Formula; Symmetry; Case; Functional; Result
intermetallic HfMn2Zn3; P4/mmm; lattice fixed to that of HfTi2Zn3; HSEsol; calculated Eg 0.00 eV
Al3As2Sb; Immm; -; PBEsol; Debye temperature ΘD from the average sound velocity 331.3 K
CsRb3S2 (cesium rubidium sulfide); P-4m2; -; vdW-DF-C09; mean atomic volume 38.4 Å³ per atom
intermetallic Ti5Zn2Al; I4/mmm; -; RPA@r²SCAN; ΔEf -0.22 eV atom⁻¹